Task: estimate the ωB97M-V without VV10//ωB97X-D3(BJ) result for gaseous IrCp (name: (cyclopentadienyl)iridium) (remark: not checked against measurements).
Answer: mean static electronic polarizability 15.4 Å³

Q: What does ωB97M-V without VV10//ωB97X-D3(BJ) give for gaseous IrMe(CO) (name: carbonyl(methyl)iridium) (remark: not checked against measurements)?
A: The mean static electronic polarizability is 10.5 Å³.

Q: What does ωB97M-V without VV10//ωB97X-D3(BJ) give for gaseous Hf(NMe2)2(OH) (name: bis(dimethylamido)(hydroxo)hafnium) (remark: not checked against measurements)?
A: The mean static electronic polarizability is 19.3 Å³.

Q: What does ωB97M-V without VV10//ωB97X-D3(BJ) give for gaseous IrBr4 (name: iridium tetrabromide) (remark: not checked against measurements; a ground state's spin is unsure)?
A: The mean static electronic polarizability is 20.9 Å³.